Simulation summary

When an O atom (neighbours Ga at 1.83 Å (which has 4 O), Zn at 1.95 Å (4 O), In at 2.06 Å (5 O); 2.53 Å from the defect) at an O vacancy (charge 0; the missing O was bonded to 1 In and 2 Zn; nearest metals Zn at 1.9 Å, In at 1.9 Å, Zn at 2.3 Å, Ga at 2.8 Å and Ga at 3.0 Å) in amorphous InGaZnO4 (1 eV broadening, energies calibrated against the measured ZnO peak) is calculated with r2SCAN with half a core hole (remark: not checked against measurements; a learned potential made the glass), the oxygen K-edge photoabsorption cross section at peak 1 of 3 is 0.74 Mb, the O K-edge absorption cross section at the 2nd of 3 peaks is 1.15 Mb and the O K-edge XAS peak height (absolute cross section, 3rd of 3 peaks) is 0.42 Mb.
When atomic Br adsorbed on Si-terminated C49-TiSi2(021) (axes a < c < b) is calculated with rev-vdW-DF2 (remark: this method missed its lab check on binding energies), the harmonic Gibbs free energy of adsorption at 10 Pa and 200 °C is -2.29 eV, the harmonic Gibbs free energy of adsorption at 10 Pa and 300 °C is -2.08 eV and the harmonic Gibbs free energy of adsorption at 10 Pa and 400 °C is -1.87 eV.